{"formula": "bare copper(100)", "case": "tricarbonyl(trimethylenemethane)ruthenium adsorbed on a full inhibitor layer of butanethiol (bound by BuSH → C4H9S* + ½ H2; 5.9 per nm²), 1.01 nm² cell, gas at 10 Pa", "xc": "transition-state theory on optB88-vdW//r2SCAN+rVV10", "remark": "not checked against measurements; with estimated vibrations", "log10 of the equilibrium fractional coverage by the intact molecule, ignoring reactions (250 °C)": -9.8}
{"formula": "bare W(110)", "case": "reaction [C6H5N]H* + AlEt3 → [C6H5N]AlEt2* + C2H6 (AlEt3 = triethylaluminium) at a full inhibitor layer of aniline (bound by aniline → C6H6N* + ½ H2; 2.7 per nm²), 1.48 nm² cell", "xc": "r2SCAN+rVV10", "remark": "not checked against measurements", "transition-state energy (relative to the separated reactants) [eV]": -0.30, "activation barrier (from the adsorbed state) [eV]": 1.12, "reaction energy (from the separated reactants to the adsorbed products) [eV]": -1.72, "reaction energy (from the separated reactants to the separated products) [eV]": -1.33}
{"formula": "TiN(111) capped with a complete F layer in place of the next N layer", "case": "(cyclopentadienyl)tris(dimethylamido)hafnium adsorbed, 0.93 nm² cell, gas at 10 Pa", "xc": "transition-state theory on r2SCAN+rVV10", "remark": "not checked against measurements", "log10 of the equilibrium fractional coverage by the intact molecule, ignoring reactions (250 °C)": -8.7}
{"formula": "a-Si3N4 surface bearing 4.3 NH2 groups and 4.3 NH groups per nm²", "case": "HfCl4 adsorbed on a full inhibitor layer of (3-aminopropyl)triethoxysilane (bound by APTES → SiC9H22NO3* + H*; 1.7 per nm²), 1.16 nm² cell", "xc": "transition-state theory on optB88-vdW//r2SCAN+rVV10", "remark": "not checked against measurements; one patch of a glass that a learned potential made; the reference layer relaxed to a lower form; the slab has a lower form; with estimated vibrations", "Arrhenius activation energy of molecular desorption (250 °C) [eV]": 1.76, "log10 of the rate constant of molecular desorption in s⁻¹ (150 °C)": -3.9, "log10 of the rate constant of molecular desorption in s⁻¹ (250 °C)": 0.2, "log10 of the rate constant of molecular desorption in s⁻¹ (350 °C)": 2.9}
{"formula": "amorphous HfO2 with 6.7 OH per nm²", "case": "reaction [C5H7O2]* + HfCl4 → Cl* + [C5H7O2]HfCl3* at a full inhibitor layer of acetylacetone (enol) (bound by Hacac + OH* → C5H7O2* + H2O; 3.3 per nm²), 1.19 nm² cell, gas at 10 Pa", "xc": "transition-state theory on HSE06-D3(BJ)//r2SCAN+rVV10", "remark": "not checked against measurements; from a constrained structure, not a true saddle; in the adsorbed product the ligand only bridges to the surface; one patch of a glass that a learned potential made; the product can fall back, so it assumes a further step that takes 1 s; the top may be a constrained point on the way into the layer; with estimated vibrations", "log10 of the net rate per site in s⁻¹, ignoring competing reactions (350 °C)": 2.2}
{"formula": "amorphous SiO2 with 4.1 OH per nm²", "case": "MoO2Cl2 adsorbed on a full inhibitor layer of benzoic acid (bound by PhCOOH + OH* → C7H5O2* + H2O; 3.4 per nm²), 1.45 nm² cell", "xc": "optB88-vdW//r2SCAN+rVV10", "remark": "not checked against measurements; one patch of a glass that a learned potential made; the slab has a lower form", "molecular adsorption energy (negative if bound) [eV]": -0.57}
{"formula": "bare ruthenium(0001)", "case": "tetrakis(dimethylamido)hafnium adsorbed on a full inhibitor layer of phenol (bound by phenol → C6H5O* + ½ H2; 2.5 per nm²), 1.57 nm² cell", "xc": "transition-state theory on r2SCAN+rVV10", "remark": "not checked against measurements; with estimated vibrations", "Arrhenius activation energy of molecular desorption (250 °C) [eV]": 0.82, "log10 of the prefactor of molecular desorption in s⁻¹ (250 °C)": 19.1, "log10 of the rate constant of molecular desorption in s⁻¹ (150 °C)": 9.4, "log10 of the rate constant of molecular desorption in s⁻¹ (250 °C)": 11.2, "log10 of the rate constant of molecular desorption in s⁻¹ (350 °C)": 12.5}
{"formula": "amorphous MoO3 with 4.1 OH/nm² (model of the native oxide on Mo)", "case": "reaction O-H* + RuCp2 → O-Ru(C5H5)* + CpH (RuCp2 = bis(cyclopentadienyl)ruthenium), 1.46 nm² cell", "xc": "rev-vdW-DF2//r2SCAN+rVV10", "remark": "not checked against measurements; one patch of a glass that a learned potential made", "reaction energy (from the separated reactants to the separated products) [eV]": 0.86}
{"formula": "bare WC(0001) with an outermost W layer", "case": "reaction HfCl4 → HfCl3* + Cl* at a full inhibitor layer of aniline (bound by aniline → C6H6N* + ½ H2; 3.4 per nm²), less one molecule per cell,, 0.88 nm² cell, gas at 10 Pa", "xc": "transition-state theory on optB88-vdW//r2SCAN+rVV10", "remark": "not checked against measurements; from a constrained structure, not a true saddle; the layer has a lower form; with estimated vibrations", "log10 of the net rate per site in s⁻¹, ignoring competing reactions (150 °C)": 4.2, "log10 of the net rate per site in s⁻¹, ignoring competing reactions (250 °C)": 4.1, "log10 of the net rate per site in s⁻¹, ignoring competing reactions (350 °C)": 3.8}
{"formula": "0.50 ML O/Mo(110) in the (2×1) phase (3-fold hollow sites)", "case": "reaction [C4H9S]* + MoCl5 → Cl* + [C4H9S]MoCl4 at a full inhibitor layer of butanethiol (bound by BuSH → C4H9S* + ½ H2; 5.0 per nm²), 1.82 nm² cell", "xc": "r2SCAN+rVV10", "remark": "an unconfirmed saddle", "reacting Mo-S distance at the transition state (shorter of two) [Å]": 2.92, "reacting Mo-S distance at the transition state (longer of two) [Å]": 2.99, "reacting Mo-Cl distance at the transition state (shorter of two) [Å]": 2.46, "reacting Mo-Cl distance at the transition state (longer of two) [Å]": 3.20}
{"formula": "disordered RuO2 layer on Ru(0001), with 3.8 OH per nm² (a model of ruthenium's native oxide)", "case": "reaction O-H* + MoO2Br2 → O-MoOBr2(OH)*, 1.57 nm² cell", "xc": "rev-vdW-DF2//r2SCAN+rVV10", "remark": "r2SCAN+rVV10 missed its lab check on barriers; a structure isn't fully relaxed; its electronic state is in doubt; one patch of a glass that a learned potential made; other bonds change too", "transition-state energy (relative to the separated reactants) [eV]": -0.78}